First-principles data

[hybrid DFT (HSE06)] Ti6Sn2O (space group P-3m1, No. 164), (0001) surface plane, 9.4 Å thick (remark: doubtful: it includes the strain energy of another functional's geometry): surface energy = 2.09 J/m2
[DFT (r2SCAN)] LaNi2In (space group P63/mmc), Ba substituting for La, 1 in 8: a = 4.448 Å, length of lattice vector c = 9.586 Å, mean dopant–neighbour distance over the 2 closest atoms = 3.002 Å, relative variation of the volume per atom = 2.166 %
[GW (G0W0 from r2SCAN)] trirutile lithium hexafluorogermanate, (001) surface plane, 8.8 Å thick (remark: doubtful): computed direct band gap = 11.54 eV
[PBEsol+SOC] 3R-copper indium oxide, niobium replacing indium, 25% Nb-doped (remark: doubtful: the moment doesn't fit the electron count, so bands are partly filled on this k-mesh): cell spin magnetic moment = 1.347 Bohr magnetons, maximum local spin moment = 0.936 Bohr magnetons, largest magnitude of the atomic orbital moment μL = 0.070 Bohr magnetons
[hybrid DFT (HSE06)] Ag2SbAlS4 (space group P1, No. 1) (remark: doubtful: it relaxed to a cell whose proportions differ from the given one's by over 8%): computed largest energy gap near the Fermi level = 2.208 eV, computed ε(lowest unoccupied) − ε(highest occupied) = 2.208 eV
[MACE-MPA-0 (machine-learned potential)] Ni6Ge2Si (space group P-62m, No. 189): Voigt–Reuss–Hill shear modulus = 64.39 GPa, VRH-averaged elastic modulus E = 172.6 GPa, elastic stiffness coefficient c11 = 286.6 GPa, elastic stiffness coefficient c12 = 146.4 GPa, elastic stiffness coefficient c13 = 155.4 GPa, elastic stiffness coefficient c33 = 183.6 GPa
[r2SCAN+rVV10] lambda-manganese dioxide, neutral oxygen vacancy defect, 24-atom supercell, O-rich conditions (remark: not the ground state): formation enthalpy = 3.99 eV
[hybrid DFT (HSE06)] Pd3Ni2 (space group C2/c, No. 15) (remark: doubtful: the cells may be in different spin or electronic states, so their differences needn't come from the stated change): DOS near EF (about ±0.4 eV) = 0.387 states/eV per atom, spin polarization near EF = -45.49 %, maximum local spin moment = 1.448 Bohr magnetons
[DFT (r2SCAN)] K3Ta2PbO9 (space group P-3m1, No. 164), neutral potassium vacancy defect (site 2 of 2), 30-atom supercell, referenced to the pure elements: formation enthalpy = 5.29 eV
[hybrid DFT (HSE06)] YS2 (yttrium disulfide) (space group C2/m, No. 12), (010) surface plane, 8.5 Å thick: average nearest-neighbor distance ⟨dNN⟩ = 2.463 Å, extent of the slab's atomic coordinates along the surface normal = 6.806 Å, shortest nearest-neighbor distance = 2.055 Å
[DFT (r2SCAN)] PdAu2In (space group I-4m2, No. 119), magnesium replacing indium, 1 in every 8 substituted: DOS near EF (about ±0.4 eV) = 0.323 states/eV per atom
[DFT (PBEsol)] Mn3Zn2Ga2 (space group C2/m, No. 12), (100) surface plane, 9.0 Å thick: magnetic moment per atom = 1.15 μB per atom
[r2SCAN+D3(BJ)] fergusonite LaNbO4 (space group C2/c), Ir substituting for Nb, 1 in 4 (remark: doubtful: the result may have an error that comes from the set-up or the analysis): maximum local spin moment = 0.922 Bohr magnetons
[hybrid DFT (HSE06)] ordered Cs0.5Rb0.5SbS2 (space group C2, No. 5), (100) surface plane, 15.8 Å thick: valence band maximum below the vacuum level = 4.79 eV
[TPSS] KBiS2 (potassium bismuth sulfide) (space group P-3m1, No. 164), (10-10) surface plane, 14.0 Å thick: valence band maximum below the vacuum level = 5.07 eV
[hybrid DFT (HSE06)] NiAg2Cu5 (space group Pmmm, No. 47), zinc replacing copper (next to 2 Ag and 10 Cu), 1 in every 20 substituted: ΔE_sub = -0.35 eV
[hybrid DFT (HSE06)] Ca2Pt3PdAl4 (space group P-4m2), Ag substituting for Pt (4-fold site), 1 in 12 (remark: doubtful: it includes the strain energy of another functional's geometry): ΔE_sub = 2.24 eV
[MACE-MPA-0 (machine-learned potential)] Al2TaNbO8 (space group Cm), neutral O vacancy (site 7 of 8), 36-atom cell, from the pure elements: formation enthalpy = 5.74 eV
[DFT (PBEsol)] Ta2Co (space group I4/mcm), Si substituting for Co, 1 in 8: ΔE_sub = -0.92 eV
[r2SCAN+rVV10] NiAs-type titanium monoselenide: DOS near EF (about ±0.4 eV) = 0.644 states/eV per atom
[WC] Zn4CdS4Se (space group I-4) (remark: doubtful: it includes the strain energy of another functional's geometry): enthalpy of formation = -0.70 eV/atom
[vdW-DF3-opt1] Ni2Se3 (space group R-3c), (0001) surface, 13.0 Å film: computed electronic band gap = 0.00 eV
[r2SCAN+rVV10] ordered In0.625Al0.375As0.5Sb0.5 (space group R3m, No. 160), neutral arsenic vacancy defect (site 1 of 4), 48-atom supercell, referenced to the pure elements (remark: doubtful: it includes the strain energy of another functional's geometry): formation enthalpy = 3.58 eV
[hybrid DFT (HSE06)] InAlBP3 (space group Pmn2_1, No. 31), (110) surface plane, 10.5 Å thick: valence band maximum below the vacuum level = 5.24 eV
[DFT (PBEsol)] C14 CeOs2, (10-10) surface plane, 13.8 Å thick: workfunction = 3.15 eV
[hybrid DFT (HSE06)] Pb3Se2Te (space group P2/m, No. 10), (110) surface plane, 7.6 Å thick: surface energy = 0.31 J/m2
[hybrid DFT (HSE06)] Al2SnTe (space group I-42d, No. 122): computed electronic band gap = 1.68 eV
[HSEsol] wurtzite-derived beryllium silicon nitride: computed largest energy gap near the Fermi level = 6.389 eV, computed ε(lowest unoccupied) − ε(highest occupied) = 6.389 eV
[PBEsol+D3(BJ)] SnGe2 (space group C2/m), (100) surface, 12.6 Å film, hydrogen-capped: CBM depth below vacuum = 3.90 eV
[hybrid DFT (HSE06)] InAl3As2Sb2 (space group P3m1), (11-20) surface, 10.6 Å film: CBM depth below vacuum = 3.72 eV
[revPBE0] MgFe2O4 (magnesium ferrite) (space group P2/m, No. 10), manganese replacing iron, 1 in every 8 substituted (remark: doubtful): computed largest energy gap near the Fermi level = 2.920 eV, computed ε(lowest unoccupied) − ε(highest occupied) = 2.920 eV
[MS2] InSO3H (space group P-1): electron effective mass m* = 0.78 m₀